DFT results

Q: What does AM05 give for Au2Ag6Bi (space group Immm) (at 6 GPa) (remark: doubtful: the k-mesh, or the interpolation on it, may be too coarse)?
A: The DOS near EF (about ±0.2 eV) is 0.243 states/eV per atom.

Q: What does AM05 give for MnRh2In (space group P4/mmm)?
A: The DOS near EF (about ±0.2 eV) is 0.717 states/eV per atom, the ⟨vF⟩ is 2.384 10⁵ m/s, the spin polarisation near the Fermi level is 68.44 % and the largest on-site spin moment is 3.618 μ_B.

Task: estimate the TM result for In5P4As (space group R-3m) (remark: doubtful).
Answer: DOS near EF (about ±0.2 eV) 0.460 states/eV per atom

Task: estimate the AM05 result for V₂Ti₂C₃N (space group R-3m, #166).
Answer: DOS near EF (about ±0.2 eV) 0.459 states/eV per atom

Q: What does PBEsol+SOC give for NiCoBa₂Sb₂ (space group P-6m2, #187)?
A: The DOS near EF (about ±0.2 eV) is 1.077 states/eV per atom, the largest on-site spin moment is 1.119 μ_B and the maximum magnitude of the site-projected orbital moment is 0.155 μ_B.

Task: estimate the vdW-DF2 result for VHf₂S₂Se₄ (space group Cm, #8).
Answer: DOS near EF (about ±0.2 eV) 0.484 states/eV per atom, spin polarisation near the Fermi level 79.73 % and largest on-site spin moment 1.189 μ_B

Task: estimate the vdW-DF3-opt1 result for Au₂Ta (space group Immm, #71).
Answer: DOS near EF (about ±0.2 eV) 0.441 states/eV per atom and ⟨vF⟩ 4.589 10⁵ m/s

Task: estimate the PBEsol result for CoRb₂F₄ (space group I4/mmm, #139) (-1% uniaxial strain along [110]).
Answer: DOS near EF (about ±0.2 eV) 0.743 states/eV per atom, spin polarisation near the Fermi level -100 %, largest on-site spin moment 2.671 μ_B, E_strained − E_unstrained 0.429 meV per atom and tension-positive uniaxial stress -0.684 GPa

Q: What does WC give for Sn₃Ag₄Ba₂P (space group P-4m2, #115) (+4.5% shear strain between [110] and [001])?
A: The DOS near EF (about ±0.2 eV) is 0.442 states/eV per atom.

Task: estimate the r2SCAN result for hexagonal Sb₂Te (space group P-3m1, #164) (+3% uniaxial strain along [11-20], other dimensions held).
Answer: DOS near EF (about ±0.2 eV) 0.065 states/eV per atom

Task: estimate the PBEsol result for Cu₂Ba₂PAs (space group P-6m2, #187) (-3% biaxial strain in the (10-10) plane).
Answer: DOS near EF (about ±0.2 eV) 0.133 states/eV per atom, E_strained − E_unstrained 17.52 meV per atom and half-trace of the in-plane stress tensor (compression negative) -4.145 GPa

Q: What does r2SCAN give for beta-MoB (space group Cmcm) (remark: doubtful: the k-mesh, or the interpolation on it, may be too coarse)?
A: The DOS near EF (about ±0.2 eV) is 0.429 states/eV per atom and the ⟨vF⟩ is 5.949 10⁵ m/s.

Task: estimate the MS1 result for Al₄CoNi₂ (space group P4/mmm, #123).
Answer: DOS near EF (about ±0.2 eV) 0.295 states/eV per atom, spin polarisation near the Fermi level 14.52 % and largest on-site spin moment 1.235 μ_B

Task: estimate the WC result for Ni₄Nb (space group R-3m, #166).
Answer: DOS near EF (about ±0.2 eV) 1.556 states/eV per atom, spin polarisation near the Fermi level -54.51 % and largest on-site spin moment 0.616 μ_B

Q: What does PBEsol give for ScZrFeGe2 (space group C2/m)?
A: The DOS near EF (about ±0.2 eV) is 0.717 states/eV per atom.

Task: estimate the AM05 result for zeta′-SnAu₅.
Answer: DOS near EF (about ±0.2 eV) 0.266 states/eV per atom

Q: What does r2SCAN give for Pt6Ag2Zn (space group Fmmm) (+2.4% biaxial strain in the (001) plane)?
A: The DOS near EF (about ±0.2 eV) is 0.876 states/eV per atom, the E_strained − E_unstrained is 11.17 meV per atom and the half-trace of the in-plane stress tensor (compression negative) is 4.439 GPa.

Q: What does r2SCAN give for CuPd₅ (space group Cmmm, #65) (+1.5% biaxial strain in the (001) plane, other dimensions held)?
A: The DOS near EF (about ±0.2 eV) is 1.317 states/eV per atom and the half-trace of the in-plane stress tensor (compression negative) is 5.238 GPa.

Q: What does HSE06 give for AlAg₂ (space group I4/mmm, #139)?
A: The DOS near EF (about ±0.2 eV) is 0.189 states/eV per atom and the ⟨vF⟩ is 13.81 10⁵ m/s.

Task: estimate the PBEsol result for FeTi₃S₆ (space group R-3, #148).
Answer: DOS near EF (about ±0.2 eV) 0.496 states/eV per atom

Task: estimate the rev-vdW-DF2 result for vanadium diselenide (VSe₂) (space group R-3m, #166) (on the lattice of SnSe2).
Answer: DOS near EF (about ±0.2 eV) 1.265 states/eV per atom, spin polarisation near the Fermi level 83.12 % and largest on-site spin moment 1.453 μ_B

Task: estimate the r2SCAN result for TaCu3 (space group Fm-3m).
Answer: DOS near EF (about ±0.2 eV) 0.356 states/eV per atom and ⟨vF⟩ 4.756 10⁵ m/s

Q: What does MS1 give for SnGePb4 (space group Cm)?
A: The DOS near EF (about ±0.2 eV) is 0.216 states/eV per atom.

Q: What does r2SCAN give for Zn₂Au₂LaCd (space group P-3m1, #164)?
A: The DOS near EF (about ±0.2 eV) is 0.503 states/eV per atom.

Task: estimate the PBEsol result for Co₃As (space group Pm-3n, #223).
Answer: DOS near EF (about ±0.2 eV) 1.521 states/eV per atom, spin polarisation near the Fermi level -74.73 % and largest on-site spin moment 1.394 μ_B

Q: What does OFR2 give for BaSrIrMg (space group R3m)?
A: The DOS near EF (about ±0.2 eV) is 0.771 states/eV per atom.

Task: estimate the HSE06 result for SnInNiPd (space group P4mm, #99) (on the lattice of PdNiInBi).
Answer: DOS near EF (about ±0.2 eV) 0.288 states/eV per atom and ⟨vF⟩ 9.205 10⁵ m/s

Q: What does HSE06+D3(BJ) give for Sn3S3Se2Te (space group P3m1)?
A: The DOS near EF (about ±0.2 eV) is 0.096 states/eV per atom.

Q: What does r2SCAN give for SnAuCu (space group I4/mmm, #139)?
A: The DOS near EF (about ±0.2 eV) is 0.283 states/eV per atom.

Task: estimate the PBEsol result for W₃Al (space group Immm, #71).
Answer: DOS near EF (about ±0.2 eV) 0.653 states/eV per atom and ⟨vF⟩ 4.092 10⁵ m/s

Q: What does AM05 give for Al₂NbTa₂W₃ (space group Pm, #6)?
A: The DOS near EF (about ±0.2 eV) is 0.917 states/eV per atom.

Q: What does PBEsol give for RhGe₂ (space group Fm-3m, #225)?
A: The DOS near EF (about ±0.2 eV) is 0.407 states/eV per atom, the ⟨vF⟩ is 7.414 10⁵ m/s, the Hill shear modulus is 19.62 GPa, the Hill-averaged Young's modulus is 56.26 GPa, the elastic modulus C11 is 164.5 GPa and the elastic modulus C12 is 130.7 GPa.